{"formula": "orthorhombic GeHgLi2S2Se2", "sg": "Fmm2", "case": "-2% biaxial strain in the (001) plane", "xc": "evGW0@r2SCAN", "theoretical VBM–CBM gap [eV]": 2.7}
{"formula": "hexagonal SnZr2", "sg": "P63/mmc", "xc": "r2SCAN meta-GGA", "theoretical VBM–CBM gap [eV]": 0.0}
{"formula": "tetragonal La5SnZn2", "sg": "I4/mcm", "xc": "DFT-LDA", "theoretical VBM–CBM gap [eV]": 0.0}
{"formula": "RbPbGeO3F", "sg": "P-6m2", "xc": "DFT (PBEsol)", "theoretical VBM–CBM gap [eV]": 2.8}
{"formula": "monoclinic Fe2Ge3Nb2Sc2Si", "sg": "Cm", "case": "+1.5% biaxial strain in the (100) plane", "xc": "HSE06 hybrid DFT", "theoretical VBM–CBM gap [eV]": 0.0}
{"formula": "K2InGaTe4", "sg": "C2", "xc": "HSE06 hybrid DFT", "theoretical VBM–CBM gap [eV]": 2.2}
{"formula": "tetragonal AlInMgSe4", "sg": "I-4", "xc": "CAM-B3LYP", "theoretical VBM–CBM gap [eV]": 5.4}
{"formula": "orthorhombic C10H6N4O4", "sg": "Fmmm", "xc": "HISS", "theoretical VBM–CBM gap [eV]": 3.4}
{"formula": "tetragonal CuGeMn2", "sg": "P4/mmm", "case": "spins 90° spiral", "xc": "AM05", "theoretical VBM–CBM gap [eV]": 0.0}
{"formula": "Fe2PdNi6", "sg": "C2/m", "xc": "HSE06 hybrid DFT", "theoretical VBM–CBM gap [eV]": 0.0}
{"formula": "monoclinic SO2 (sulfurous anhydride)", "sg": "P21", "case": "at 0.5 GPa", "xc": "rev-vdW-DF2", "theoretical VBM–CBM gap [eV]": 2.2}
{"formula": "cubic Hg3S4Sn", "sg": "Pm-3m", "case": "on the lattice of Pb3SnS4", "xc": "r2SCAN meta-GGA", "theoretical VBM–CBM gap [eV]": 0.0}
{"formula": "monoclinic CaO4", "sg": "C2/c", "case": "on the lattice of BaO4", "xc": "DFT (PBEsol)", "theoretical VBM–CBM gap [eV]": 0.0}
{"formula": "tetragonal Co8Pt", "sg": "I4/mmm", "xc": "HSE06 hybrid DFT", "theoretical VBM–CBM gap [eV]": 0.0}
{"formula": "C18H10Cl2N2", "sg": "P21/c", "xc": "r2SCAN+D3(BJ)", "theoretical VBM–CBM gap [eV]": 2.2}
{"formula": "tetragonal AsGeNi5", "sg": "P4/mmm", "xc": "HISS", "theoretical VBM–CBM gap [eV]": 0.0}
{"formula": "orthorhombic Al5As5InN", "sg": "Pmm2", "xc": "HSE06 hybrid DFT", "theoretical VBM–CBM gap [eV]": 1.4}
{"formula": "monoclinic Mo3S7SeV", "sg": "Cm", "xc": "r2SCAN+D3(BJ)", "theoretical VBM–CBM gap [eV]": 0.0}
{"formula": "HfAl2F8", "sg": "C2/m", "case": "-1% biaxial strain in the (010) plane", "xc": "GW (G0W0 from HSE06)", "theoretical VBM–CBM gap [eV]": 6.6}
{"formula": "monoclinic Hf3S3Se2Te", "sg": "Cm", "case": "on the lattice of Mo3S3Se2Te", "xc": "r2SCAN+D3(BJ)", "theoretical VBM–CBM gap [eV]": 0.0}
{"formula": "tetragonal InMn", "sg": "P4/mmm", "xc": "PBEsol+DMFT", "theoretical VBM–CBM gap [eV]": 0.0}
{"formula": "trigonal FeMn2Pt9", "sg": "P-3m1", "xc": "rVV10", "theoretical VBM–CBM gap [eV]": 0.0}
{"formula": "tetragonal Al2Ba2InS8V", "sg": "P-42m", "case": "on the lattice of Sr2VInAl2S8", "xc": "DFT (PBEsol)", "theoretical VBM–CBM gap [eV]": 0.2}
{"formula": "Ni3In2Bi", "sg": "P6/mmm", "case": "+1.5% biaxial strain in the (0001) plane", "xc": "OFR2", "theoretical VBM–CBM gap [eV]": 0.0}
{"formula": "orthorhombic Au2K2Te4Zr", "sg": "C222", "case": "C222 order with 100% unlike pairs", "xc": "HSE06 hybrid DFT", "theoretical VBM–CBM gap [eV]": 1.7}
{"formula": "cubic HfKLaO6Ti", "sg": "F-43m", "xc": "HSE06 hybrid DFT", "theoretical VBM–CBM gap [eV]": 3.9}
{"formula": "monoclinic ZrSe3 (zirconium triselenide)", "sg": "P21/m", "lab value": "optical gap = 1.25 eV (ZrSe3 type)", "xc": "HSE06+D3", "theoretical VBM–CBM gap [eV]": 1.1}
{"formula": "trigonal CuLi14MnO9", "sg": "P3", "case": "+3% biaxial strain in the (0001) plane, other dimensions held", "xc": "r2SCAN meta-GGA", "remark": "doubtful: the run may have ended in a false, metastable or unconverged electronic or spin state", "theoretical VBM–CBM gap [eV]": 0.0}
{"formula": "tetragonal ClFeMoS4", "sg": "P4/nmm", "xc": "r2SCAN+rVV10", "theoretical VBM–CBM gap [eV]": 0.0}
{"formula": "tetragonal P2TaTi3", "sg": "I4mm", "xc": "DFT (PBEsol)", "theoretical VBM–CBM gap [eV]": 0.0}
{"formula": "monoclinic Nb2ReSe8Sn", "sg": "Cm", "case": "+0.75% uniaxial strain along [010]", "xc": "rev-vdW-DF2", "theoretical VBM–CBM gap [eV]": 0.0}
{"formula": "hexagonal GaIr", "sg": "P63/mmc", "xc": "DFT-LDA", "theoretical VBM–CBM gap [eV]": 0.0}